We ran r2SCAN+rVV10 on the (01-12) surface of K4CdCl6 in R-3c (ending in Cl over 2 K, from the bulk band edges) and found that its ionisation energy is 7.25 eV.
When the (110) surface of NiCoCr4S8 in F-43m (ending in 2 S over 2 Cr, from the bulk band edges) is calculated with r2SCAN meta-GGA, the ionisation energy is 5.92 eV.
We ran HSE06 hybrid DFT on the (110) facet of Al4SnO7 in Pmn2_1 (terminated by O over Sn, from the bulk band edges) and found that its ionisation energy is 6.93 eV.
We ran HSE06 hybrid DFT on the (100) facet of MgNiO2 in I4_1/amd (terminated by MgNiO2 over MgNiO2, from the bulk band edges) and found that its ionisation energy is 5.75 eV.
When the (100) surface of Na2PdCl4 in P4/ncc (ending in Cl over Na, from the bulk band edges) is calculated with r2SCAN meta-GGA, the ionisation energy is 5.36 eV.
We ran HSE06 hybrid DFT on the (10-14) facet of MgVO2 in R-3m (terminated by MgVO2 over MgVO2, from the bulk band edges) and found that its ionisation energy is 2.65 eV.
When the (100) facet of ordered Mg0.5Cd0.5Se in P-4m2 (terminated by CdSe over MgSe, from the bulk band edges) is calculated with HSE06 hybrid DFT, the ionisation energy is 6.71 eV.
When the (110) facet of X2-Y2SiO5 (terminated by SiO2 over O, from the bulk band edges) is calculated with HSE06 hybrid DFT, the ionisation energy is 7.76 eV.
When the (121) facet of Mg3VO4 in P2/c (terminated by Mg3VO4 over Mg3VO4, from the bulk band edges) is calculated with HSE06 hybrid DFT, the ionisation energy is 2.94 eV.
We ran HSE06 hybrid DFT on the (001) facet of BeZnGe2As4 in I-4 (terminated by a half-occupied layer of ZnGe over 2 As, from the bulk band edges) and found that its ionisation energy is 4.58 eV.
We ran HSE06 hybrid DFT on the (21-30) facet of Mg3MnH7 in P6_3/mmc (terminated by a half-occupied layer of H over 2 H (out of Mg2H3), Mg2H (out of Mg2H3), a half-occupied layer of H and Mg2Mn2, from the bulk band edges) and found that its ionisation energy is 4.96 eV.
When the (001) facet of NaNdO2 in I4_1/amd (terminated by O over NaNd, from the bulk band edges) is calculated with HSE06 hybrid DFT (remark: 4f levels left out), the ionisation energy is 4.97 eV.